Computed values

Formula  Space group  Case  Functional  Remark  Result
Cl-terminated m-HfO<sub>2</sub>(-111) (9.2 Cl nm⁻²)  -  reaction Hf* + 4 Cl* + iPrOH(g) → Hf vacancy + HfCl3(OiPr)(g) + HCl(g) at a top Hf atom (originally bonded to 4 O and 3 Cl), in-plane supercell area: 1.31 nm2  ωB97M-V//r2SCAN+rVV10  r2SCAN+rVV10 missed its lab check on which materials etch; includes the strain of a crowded layer; may include a rearrangement of the surface  overall reaction energy, normalized per atom removed 1.74 eV
hexagonal La2O3  P-3m1  interstitial H next to interstitial H, charge +2, at a 4-fold site of O, C1 but nearly Cs symmetry, atom: the other of the defect's two H, with 1 O and 3 La as neighbours  r²SCAN  -  largest wavenumber from the one-atom partial Hessian (rest of the lattice frozen) 3054 cm^-1; single-atom vibrational frequency along the axis of intermediate stiffness with all other atoms frozen 1167 cm^-1; lowest vibrational wavenumber from the single-atom partial Hessian (all other atoms frozen) 958 cm^-1
dissociation of CH<sub>3</sub>CF<sub>2</sub>⁺ into CF<sub>2</sub> and CH<sub>3</sub>⁺ in the gas phase  -  parent molecule: 1,1-difluoroethyl radical  ωB97M-V//ωB97X-D3(BJ)  not checked against measurements  reaction energy for dissociation at 0 K 4.61 eV
the gas-phase reaction CuCp(N2) → CuCp + N2  -  -  ωB97M-V//PBE0-D3(BJ)  this method missed its lab check; unsure, as CCSD(T) disagrees  BDE_298 90.8 kJ/mol; Gibbs free energy of reaction at 298 K and 1 bar 48 kJ/mol; Gibbs free energy of reaction at 500 K and 1 bar 18 kJ/mol; Gibbs free energy of reaction at 700 K and 1 bar -11 kJ/mol